DFT results

| compound | space group | case | method | net spin moment [μB/atom] |
|---|---|---|---|---|
| ZrCrSi4C6 | Pmm2 | -2% uniaxial strain along [001] | DFT-PBEsol | 0.06 |
| orthorhombic Fe14CoPb | Cmmm | - | optPBE-vdW | 2.13 |